DFT results

Nb2Si (I4/mcm) / r2SCAN, for the best-conducting or the mean polarisation (remark: above a zero of ε1 at 1.54 eV that is too damped to count) / lowest plasmon energy for the electric field along the most conductive direction or averaged over directions 20.59 eV
Ba4SI3 (R-3m) / r2SCAN / volume 39.9 A^3/atom
nickel(II) selenate (Cmcm), temperature: 300, mass of: Se, mass: 32.1 / Boltzmann equation in r2SCAN+U, with Se's mass set to 32.1 / mean relative phonon linewidth at 300 K (BTE, r2SCAN+U, one element's mass changed) 1.50 % / κ_C/(κ_P + κ_C) at T = 300 K (phonon BTE, r2SCAN+U, mass substitution on one element) 2.00 % / 4ph share of the total scattering rate of heat-carrying phonons at 300 K (r2SCAN+U phonon BTE, mass substitution on one element) 5.0 % / Λ_50 at 300 K (phonon BTE, r2SCAN+U, mass of one element changed) 35.3 nm
SnGe3 (P-4m2) / r2SCAN+rVV10 / magnetization M 0.00 μB per atom
K2SnBi (Pbcm) / r2SCAN / crystallographic density D_x 4.51 g cm⁻³ / decomposition energy ΔE_d (compound minus competing phases) -15 meV atom⁻¹ / cohesive energy 2.26 eV atom⁻¹ / DOS at E_F 0.18 per eV per atom
Y2NiZnSi2 (P-6m2) / r2SCAN / magnetization M 0.00 μB per atom
YScSiO5 (C2/c) / HSE06 / calculated smallest direct gap 6.55 eV
RbNbO(P2O7) (P21/c) / r2SCAN / volume 15.6 A^3/atom
CaPbF6 (Fm-3m) / r2SCAN / volume 20.0 A^3/atom
Li2MoBr6 (R-3), element: Mo / r2SCAN+U+V / mean U_LR (r2SCAN) 3.15 eV / average intersite interaction V with the ligands from r2SCAN linear-response theory 0.05 eV
NbIrGe (Pnma), compare: structure / LDA against the same structure relaxed again / LDA energy above the lower-energy polymorph in the trial report 35 meV atom⁻¹
Hf2Sb3Te (Pnnm) / Meep, on r2SCAN+rVV10 / extinction ratio of the wire-grid polarizer at 248 nm 31.6 dB / wire grid polariser transmission at 248 nm 51 %
AgGa2AsSe2 (I-4m2), temperature: 300 / Boltzmann equation in PET-MAD, on a structure that the potential relaxed and DFT didn't / MLIP-BTE ⟨κ_lat⟩ at 300 K 2.12 W/mK / lattice thermal conductivity along the most conductive direction at 300 K from the Boltzmann transport equation with a machine-learned potential 2.60 W/mK / phonon thermal conductivity κ_ph in the direction where it is lowest, from the Boltzmann equation with an ML potential at 300 K 1.16 W/mK / ratio of largest to smallest principal lattice thermal conductivity at 300 K from the phonon Boltzmann equation with a machine-learnt potential 2.25 / average isotopically pure lattice thermal conductivity at 300 K (BTE, machine-learning potential) 2.14 W/mK / MLIP-BTE average phonon linewidth normalized by frequency at 300 K 3.01 %
SrPd6Sn4 (P-6m2) / PBEsol / formation enthalpy -0.64 eV atom⁻¹
Zr5O2N5 (C2/m) / isotropic Eliashberg theory in r2SCAN / superconducting critical temperature T_c from the isotropic Eliashberg equations 0.7 K
InAl3N4 (Cm) / r2SCAN / volume 11.6 A^3/atom